First-principles data

| Formula | Space group | Theory | Remark | Result |
|---|---|---|---|---|
| C2/m BiS2(10-1) on Fd-3m Si(111) | - | r2SCAN+rVV10 with HSE06 band edges | - | hole barrier from BiS2 into Si -0.632 eV; electron barrier from Si into BiS2 -0.322 eV |
| AlB2-type ThNi2 (10-11) on hexagonal MnAs (10-10) | - | r2SCAN+rVV10 | - | W_sep 2.30 J/m2; minimum interfacial distance 2.32 Å; Φ(ThNi2) − Φ(MnAs) -1.79 eV |
| tetragonal AlInAs2 (100) [zincblende (110)] on orthorhombic Ba2PdF6 (100) | - | r2SCAN+rVV10 | - | W_sep 1.30 J/m2; minimum interfacial distance 1.77 Å; potential step due to the interface dipole 1.49 eV |
| chalcopyrite MgGeAs2 (101) on monoclinic Ta2O5 (110) | - | r2SCAN+rVV10 | - | W_sep 1.32 J/m2; minimum interfacial distance 1.94 Å; potential step due to the interface dipole 0.858 eV |
| Sb (0001) deposited on Y2Si2O7 (111) (thortveitite structure) | - | r2SCAN+rVV10 | this method failed a lab check: a work of adhesion's change between two substrates | W_sep 0.370 J/m2; work of adhesion (lesser of the work of separation and twice the metal surface energy) 0.369 J/m2; contact angle 76.8 degrees |
| tetragonal SnO2 (100) on cubic SrTiO3 (100), lattice match 2 | - | r2SCAN+rVV10 | - | W_sep 1.08 J/m2; minimum interfacial distance 2.01 Å; potential step due to the interface dipole 0.962 eV |
| orthorhombic CrB (021) on monoclinic AlNbO4 (001) | - | r2SCAN+rVV10 | - | minimum interfacial distance 1.92 Å; potential step due to the interface dipole 0.807 eV |
| rhombohedral Ba2NF (01-12)/rhombohedral Al2O3 (0001), lattice match 2 | - | r2SCAN+rVV10 with HSE06 band edges | - | hole barrier from Ba2NF into Al2O3 4.40 eV; electron barrier from Al2O3 into Ba2NF -1.96 eV |
| In/SiGe (001) metal-semiconductor junction | - | r²SCAN | - | interface energy 0.500 J/m2 |
| cubic ZrRu (100) on triclinic HfZrO4 (001) [baddeleyite (001)] | - | r2SCAN+rVV10 | - | minimum interfacial distance 2.15 Å; potential step due to the interface dipole 0.528 eV |
| Pt2Si | I4/mmm | r²SCAN | - | bulk modulus B 228 GPa |
| cubic SrMg (111)/tetragonal BaCu2O2 (100) Schottky contact | - | r2SCAN+rVV10 with HSE06 band edges | this method failed a lab check: a barrier's change between two metals on one substrate | electron barrier height 0.193 eV; hole barrier height 2.39 eV |
| Mo (110) deposited on YF3 (010) (β-YF3 structure) | - | r2SCAN+rVV10 with HSE06 band edges | - | electron barrier height 3.46 eV |
| orthorhombic BiF3 (010) on antiperovskite Na3OCl (100) | - | r2SCAN+rVV10 | - | W_sep 1.47 J/m2; minimum interfacial distance 2.00 Å; potential step due to the interface dipole 1.44 eV |
| 4H-SiC/a-Ba2La2O5 interface | - | r2SCAN with hybrid band edges | a learned potential made the glass | VBO (barrier for holes) 1.44 eV |
| orthorhombic Ag2O3 (010) on tetragonal CuGaSe2 (103) | - | r2SCAN+rVV10 | - | W_sep 2.97 J/m2; minimum interfacial distance 1.68 Å; potential step due to the interface dipole 0.639 eV |